La2RuCu (P21/m, #11)
functional: DFT (r2SCAN)
real permittivity ε′ at 633 nm: 0.50
imaginary permittivity ε″ at 633 nm: 28

Zr2Co2Pd (P4/mbm, #127)
functional: DFT (r2SCAN)
real permittivity ε′ at 633 nm: 1.7
imaginary permittivity ε″ at 633 nm: 30

YPd2Sb2 (P4/nmm)
functional: DFT (r2SCAN)
real permittivity ε′ at 633 nm: -0.70
imaginary permittivity ε″ at 633 nm: 21

La2RhZn3Ga4 (P-4m2, #115)
functional: DFT (r2SCAN)
real permittivity ε′ at 633 nm: -7.7
imaginary permittivity ε″ at 633 nm: 21

LaPdP (I41md)
functional: DFT (r2SCAN)
real permittivity ε′ at 633 nm: 8.8
imaginary permittivity ε″ at 633 nm: 14

Hf2Ni2Al (Cmmm)
functional: DFT (r2SCAN)
real permittivity ε′ at 633 nm: -0.23
imaginary permittivity ε″ at 633 nm: 16

Zr3Co2PtAl3 (P-62m)
functional: DFT (r2SCAN)
real permittivity ε′ at 633 nm: 3.9
imaginary permittivity ε″ at 633 nm: 31

La8Ge3Te4S (R-3m)
functional: r²SCAN+rVV10
real permittivity ε′ at 633 nm: 6.0
imaginary permittivity ε″ at 633 nm: 7.1

CaEuPBr (R3m, #160)
functional: r²SCAN+rVV10
real permittivity ε′ at 633 nm: 7.0
imaginary permittivity ε″ at 633 nm: 1.3

ScNiIn (P-62m, #189)
functional: DFT (r2SCAN)
real permittivity ε′ at 633 nm: 0.63
imaginary permittivity ε″ at 633 nm: 27

Sr2Ag2Al (Fdd2, #43)
functional: DFT (r2SCAN)
real permittivity ε′ at 633 nm: -12
imaginary permittivity ε″ at 633 nm: 12

HfFe4Rh (F-43m, #216)
functional: DFT (r2SCAN)
real permittivity ε′ at 633 nm: -7.8
imaginary permittivity ε″ at 633 nm: 30

Sc2NiAg (P4/mmm, #123)
functional: DFT (r2SCAN)
real permittivity ε′ at 633 nm: 0.63
imaginary permittivity ε″ at 633 nm: 8.2

La4CoRu (P21/c, #14)
functional: DFT (r2SCAN)
real permittivity ε′ at 633 nm: -2.7
imaginary permittivity ε″ at 633 nm: 23

NiCu5Al2 (Pbam, #55)
functional: DFT (r2SCAN)
real permittivity ε′ at 633 nm: -9.6
imaginary permittivity ε″ at 633 nm: 10

Sr3GaTi2O9 (P-3m1)
functional: DFT (r2SCAN)
real permittivity ε′ at 633 nm: 3.8
imaginary permittivity ε″ at 633 nm: 0.21